At the r2SCAN meta-GGA level, Zr<sub>2</sub>TiPtSi<sub>4</sub> in No. 6 shows a unit-cell edge length a of 5.012 Å, a lattice parameter b of 3.737 Å, a c lattice constant of 7.225 Å, a D<sub>calc</sub> of 6.601 g/cm³, an average nearest-neighbor distance of 2.509 Å and a ∠(a, c) of the conventional cell of 91.38 deg.

At the DFT-LDA level, Ca4P2O in I4/mmm (+2.25% biaxial strain in the (110) plane) (remark: doubtful) shows a total (electronic + ionic) dielectric constant of 36.6.

At the rSCAN level, Ta<sub>2</sub>AlCN<sub>2</sub> in No. 6 shows a calculated VBM–CBM gap of 0.00 eV.

According to GW (G0W0 from PBE), SiO2 in P6222 has a calculated VBM–CBM gap of 8.65 eV. Measurements on SiO2 (phase not stated) find a band gap of 9.0 eV (300 K).